Computed values

NbVO5 (P21/m) was studied in HSE06+D3, where its mean distance from V to its nearest neighbour equals 1.641 Å and its mean distance from Nb to its nearest neighbour equals 1.687 Å.